DFT results

hexagonal lanthana (P-3m1, #164), N_O, energetically preferred configuration in each charge state
functional: DFT (r2SCAN)
remark: not checked against measurements
relaxation volume (charge -1, Fermi level at the valence band top): 2.6 Å³
relaxation volume (charge -1, Fermi level at the conduction band bottom): 2.4 Å³
slope of the formation energy with tensile biaxial strain in the (001) plane (charge -1, Fermi level at the valence band top): -91 meV/%
slope of the formation energy with tensile strain under uniaxial stress along [100] (charge -1, Fermi level at the valence band top): -17 meV/%

VSi2 (vanadium disilicide) (P6222, #180), C_i
functional: DFT (r2SCAN)
relaxation volume (243-site supercell): 4.9 Å³
distance from the defect atom to the nearest Si atom: 1.93 Å
Bader charge of the C defect atom: -2.76 e

CsCl-type nickel monoaluminide, Ge_Ni
functional: RPBE
remark: not checked against measurements
relaxation volume: 8.3 Å³
slope of the formation energy with tensile biaxial strain in the (001) plane: -53 meV/%
slope of the formation energy with tensile strain under uniaxial stress along [100]: -16 meV/%

Nb (Im-3m), Au on Nb's site
functional: RPBE
remark: the same calculation in PBEsol missed its lab check
relaxation volume: -1.5 Å³
slope of the formation energy with tensile biaxial strain in the (110) plane: 8 meV/%
slope of the formation energy with tensile strain under uniaxial stress along [100]: 5 meV/%